ScCu7As (space group P4/nmm) by r2SCAN -> crystallographic density D_x 8.01 g/cc, energy relative to competing phases 77 meV/atom, cohesive energy of the solid 4.07 eV/atom, Fermi-level density of states 0.42 per eV per atom
K3Mo2O7 (space group I4/mmm, no. 139) by r²SCAN+rVV10 -> crystallographic density D_x 4.34 g/cc, energy relative to competing phases 56 meV/atom, cohesive energy of the solid 5.14 eV/atom, Fermi-level density of states 0.32 per eV per atom